Simulation summary

| formula | space group | case | method | remark | result |
|---|---|---|---|---|---|
| the gas-phase ligand exchange TaH(CH3)3Cl + AlH3 → TaH2(CH3)3 + AlH2Cl | - | - | CCSD(T)//ωB97X-D3(BJ) | not checked against measurements | enthalpy of reaction at 298 K 20.0 kJ/mol |
| Br in place of one Mo atom 2.3 Å below the Mo/Si-terminated tetragonal MoSi2(110) surface | - | Br relaxes off the site | BEEF-vdW on rescaled rev-vdW-DF2 geometries | the same calculation in rev-vdW-DF2 missed its lab check on pure metals; a host atom moved far off its site; metastable, as a structure with a displaced host atom lies over 1 eV lower | incorporation energy of Br in place of Mo (Br supplied by gaseous HBr minus ½ H2, displaced atom going to crystalline Mo) 5.72 eV; E_seg (vs. equivalent site 4.6 Å deep, negative when this site is preferred) -2.02 eV |
| RhSi | Pnma | I migration by the interstitial mechanism, at rest I takes a site of Si and pushes that atom out, in the slowest direction, along [100] | PBEsol + harmonic transition-state theory on rescaled r²SCAN geometries and vibrations | not checked against measurements; the lowest interstitial has a host atom off its site, which may take a high barrier to reach; the small cell strains the interstitial, raising its energy; the small cell strains the saddle, raising its energy; one saddle of the network is mostly a move of host atoms, with an assumed prefactor; a lower path may have been missed; most of the impurity would be trapped at vacancies, so a measured diffusivity would be lower | log₁₀[D(100 °C)/(m² s⁻¹)] -45.7; log₁₀[D(400 °C)/(m² s⁻¹)] -28.3; log₁₀[D(800 °C)/(m² s⁻¹)] -20.2; activation energy for diffusion from the Arrhenius slope at 400 °C 2.90 eV; base-10 logarithm of the Arrhenius prefactor for diffusion in m²/s at 400 °C -6.6 |
| gas-phase ion-pair formation e⁻ + MnCp(CO)(SMe2) → MnCp(SMe2)⁻ (as loosely held pieces) + CO⁺ + e⁻ | - | - | PBE0-D3(BJ)//ωB97X-D3(BJ) | not checked against measurements | thermochemical threshold at 0 K 14.63 eV |